1. Ni(iPr-amd)2 adsorbed on Ni/Si-terminated NiSi(111) precovered with 7.8 Ni per nm², 1.54 nm² cell, iPr-amd: N,N'-diisopropylacetamidinate: rev-vdW-DF2 (remark: the surface itself rearranges; close to its periodic image, so may depend on the cell's size) net Bader charge on the adsorbate -1.01 e, work function change on adsorption -1.56 eV, highest harmonic wavenumber of the adsorbate 3118 cm-1
2. SiMe3(NHSiMe3) adsorbed on hydroxylated wurtzite ZnO(0001), with 5.6 bridging OH per nm², coverage 0.92 per nm², intact: r2SCAN+rVV10 (remark: the slab has an unscreened polarization field; a bond of the surface opens) net Bader charge on the adsorbate -0.01 e, vacuum level shift on adsorption 0.46 eV
3. atomic Cl adsorbed on Si-terminated MnP-type RhSi(011) (axes b < a < c) precovered with 12.6 Si per nm², cell cross-section 1.58 nm^2: rev-vdW-DF2 (remark: the surface itself rearranges; the search may have missed a lower arrangement of the layer) net Bader charge on the adsorbate -0.75 e, work function change on adsorption 0.17 eV, highest harmonic wavenumber of the adsorbate 318 cm-1
4. CH2OH adsorbed on Rh(111) precovered with 11.9 F per nm², 1.01 nm² cell: rev-vdW-DF2 (remark: includes a transfer of charge that depends on the cell, and is probably overstated) net Bader charge on the adsorbate 0.77 e, work function change on adsorption -1.26 eV, highest harmonic wavenumber of the adsorbate 3150 cm-1
5. Cu(Me-amd) adsorbed on Al-terminated θ-CuAl2(001) precovered with 16.4 H per nm², 1.46 nm² cell, Me-amd: N,N'-dimethylacetamidinate: rev-vdW-DF2 (remark: the surface itself rearranges; the layer rearranges into a higher form than its reference, and a lower one may exist; an adsorbed state may be short-lived; it may split as it lands; the search may have missed a lower arrangement of the layer; may include a further rebuilding of the surface) net Bader charge on the adsorbate -0.80 e, work function change on adsorption -1.04 eV, highest harmonic wavenumber of the adsorbate 3086 cm-1
6. SiH2CH3 adsorbed on the Si-terminated Mo3Si(110) surface precovered with 8.9 Si atoms/nm², cell cross-section 1.35 nm^2: rev-vdW-DF2 net Bader charge on the adsorbate 0.25 e, work function change on adsorption -0.35 eV, highest harmonic wavenumber of the adsorbate 3025 cm-1
7. Co(CO)3(NO) on Co/Si-terminated CoSi(100) with 2.6 preadsorbed N(CH3)2 per nm², cell cross-section 1.17 nm^2: rev-vdW-DF2 (remark: a pose with a barely broken bond is lower; an adsorbed state may be short-lived; it may split as it lands) net Bader charge on the adsorbate -1.56 e, work function change on adsorption 0.62 eV, highest harmonic wavenumber of the adsorbate 2016 cm-1
8. HNMe2 adsorbed on GaN(10-10), with one OH on each top Ga and one H on each top N, adsorbed as the whole molecule, 1.01 per square nanometre: r2SCAN+rVV10 net Bader charge on the adsorbate 0.06 e, vacuum level shift on adsorption -0.40 eV
9. Zn(C2H5)2 adsorbed on Mo(110) precovered with 5.3 I per nm², 1.12 nm² cell: rev-vdW-DF2 net Bader charge on the adsorbate -0.32 e, work function change on adsorption -0.06 eV, highest harmonic wavenumber of the adsorbate 3001 cm-1
10. monatomic chlorine adsorbed on the Si-terminated (112) facet of tetragonal-phase WSi2 after adsorption of 4.8 iodine atoms per square nanometer, cell cross-section 1.24 nm^2: rev-vdW-DF2 (remark: the surface itself rearranges; the layer rearranges into a higher form than its reference, and a lower one may exist) net Bader charge on the adsorbate -0.73 e, work function change on adsorption -0.12 eV, highest harmonic wavenumber of the adsorbate 321 cm-1
11. MeOH adsorbed on Si(100)-(2×1), with one Br on each dimer atom, adsorbed as the whole molecule, 0.85 per square nanometre: r2SCAN+rVV10 net Bader charge on the adsorbate -0.01 e, vacuum level shift on adsorption 0.06 eV
12. SiH3SiH2* on Si-terminated IrSi(011) (b < a < c) at a preadsorbed F coverage of 10.2 nm⁻², cell cross-section 1.57 nm^2: rev-vdW-DF2 (remark: the surface itself rearranges; the layer rearranges into a lower form than its reference; an adsorbed state may be short-lived; the layer has a lower arrangement that the search missed; the search may have missed a lower arrangement of the layer; may include a further rebuilding of the surface) net Bader charge on the adsorbate 0.79 e, work function change on adsorption -0.47 eV, highest harmonic wavenumber of the adsorbate 2205 cm-1
13. TiCp2(NH) adsorbed on N/Ti-terminated TiN(100): rev-vdW-DF2 net Bader charge on the adsorbate -0.58 e, work function change on adsorption (one adsorbate per 1.34 nm²) 0.02 eV, highest harmonic wavenumber of the adsorbate 3408 cm-1
14. adsorbed CH3 on RhAl(110) (mixed Al/Rh termination, Cl precoverage 4.0 nm⁻²), cell cross-section 1.01 nm^2: rev-vdW-DF2 net Bader charge on the adsorbate -0.36 e, work function change on adsorption 0.09 eV, highest harmonic wavenumber of the adsorbate 3040 cm-1
15. SiCl4 on Si-terminated C54 TiSi2(111) with 13.2 preadsorbed F atoms per nm², cell cross-section 1.36 nm^2: rev-vdW-DF2 (remark: the surface itself rearranges; the layer rearranges into a lower form than its reference; the layer has a lower arrangement that the search missed; the search may have missed a lower arrangement of the layer; may include a further rebuilding of the surface; the layer is metastable) net Bader charge on the adsorbate 0.03 e, work function change on adsorption -0.04 eV, highest harmonic wavenumber of the adsorbate 595 cm-1
16. RuF5 adsorbed on Ru/Si-terminated CsCl-type RuSi(110) precovered with 16.5 Ru per nm², cell cross-section 0.97 nm^2: rev-vdW-DF2 (remark: the program warned about an electronic state; it may split as it lands) net Bader charge on the adsorbate -1.43 e, work function change on adsorption 1.25 eV, highest harmonic wavenumber of the adsorbate 590 cm-1